We ran rev-vdW-DF2 on Si adatom on Mo(110) already carrying 10.7 O atoms/nm² (lateral cell area: 1.12 nm²) (remark: the layer has a lower arrangement that the search missed) and found that its shortest bond from adsorbate Si to surface Mo is 2.47 Å.

We ran rev-vdW-DF2 on cyclo[CH(SiCl)CHCHCHCH] adsorbate on the Si-terminated (110) surface of Mo$_3$Si and found that its shortest bond from adsorbate Si to surface Mo is 2.43 Å, its shortest bond from adsorbate Si to surface Si is 2.56 Å, its shortest bond from adsorbate C to surface Mo is 2.20 Å, its shortest bond from adsorbate C to surface Si is 1.95 Å, its Cl-Si bond length within the adsorbate is 2.10 Å and its Si-C bond length within the adsorbate is 1.92 Å.

When SiOH adsorbed on Si-terminated hexagonal MoSi2(10-11) is calculated with rev-vdW-DF2, the shortest bond from adsorbate Si to surface Mo is 2.48 Å, the shortest bond from adsorbate Si to surface Si is 2.58 Å, the O-H bond length within the adsorbate is 0.97 Å and the O-Si bond length within the adsorbate is 1.65 Å.